amorphous SiO2 with 4.1 OH per nm², reaction O-H* + HfCpCl3 → O-HfCl3* + CpH (HfCpCl3 = trichloro(cyclopentadienyl)hafnium) at a full inhibitor layer of bis(dimethylamino)dimethylsilane (bound by SiMe2(NMe2)2 + H* → SiC4H12N* + C2H7N; 2.1 per nm²), less one molecule per cell,, 1.45 nm² cell; rev-vdW-DF2//r2SCAN+rVV10 (remark: not checked against measurements; one patch of a glass that a learned potential made; the reference layer relaxed to a lower form; the slab has a lower form); transition-state energy (relative to the separated reactants) 0.94 eV; activation barrier (from the adsorbed state) 1.61 eV; shift of the transition-state energy by the inhibitor (inhibited less uninhibited surface, each at its best site) 0.78 eV; reaction energy (from the separated reactants to the adsorbed products) 0.26 eV; reaction energy (from the separated reactants to the separated products) 0.09 eV